Q: What does B3LYP-D4/C-PCM with 12 explicit outer waters give for [Co(C3H4N2)2(OH)(H2O)3]+ in water (octahedral, quartet, ligand bound by 2 ring N, protonated at ring N ×2; ligand, in any protonation state: pyrazole)?
A: The average Co–N(ring) bond length is 2.138 Å, the mean Co–O(hydroxido) bond length is 2.030 Å, the mean bond length ⟨Co–O_w⟩ is 2.194 Å, the number of hydrogen bonds donated to outer-sphere water molecules is 7 and the total number of HBs accepted from the outer solvating waters is 3.